Formula	Space group	Theory	Result
Ba(AsF6)F	P-1	HSE	computed band gap 6.39 eV
CdZnS2	Pmn21	r²SCAN	hole mass (along a) 0.39 m_e; hole mass (along b) 1.9 m_e; hole mass (along c) 2.0 m_e
CsPuCl4	P21/c	r2SCAN+U	nearest neighbours (Pu–Cl) 2.66 Å; nearest neighbours (Cs–Cl) 3.44 Å
ZrTiMoCu	F-43m	r²SCAN	states at the Fermi level 0.74 per eV per atom